| formula | system | theory | remark | segregation energy from the same sort of site in bulk MoSi2 (negative if bound) (most stable site) [eV] |
|---|---|---|---|---|
| C11b MoSi₂ (112)[11̄0] symmetric tilt GB with Sn on Mo sites | number of solute atoms per unit GB area = 1.22 nm⁻² | RPBE | not checked against measurements | -2.70 |